Computed values

GeSi3 (P-4m2), +1.6% uniaxial strain parallel to [100] by Tersoff (force field) → average volume per atom 20.8 A^3/atom
ZrTaNb2N4 (P3m1) by TPSS → average volume per atom 11.1 A^3/atom
Ni3C (R-3c), +1% biaxial strain in the (10-10) plane by PET-OMAD-S (machine-learned potential) → average volume per atom 9.5 A^3/atom
MoAlB4 (P6/mmm) by HSE06 → average volume per atom 8.5 A^3/atom
RuAl2 (Fddd), (100) plane strained biaxially by -0.5% by r2SCAN → average volume per atom 13.6 A^3/atom
InPd2Ga (Cmcm) by r2SCAN+SOC → average volume per atom 16.1 A^3/atom
CsRbCa2P2 (P4mm) by HSE06 → average volume per atom 34.1 A^3/atom
Rb2PoI6 (I4/m) by HSE06 → average volume per atom 47.3 A^3/atom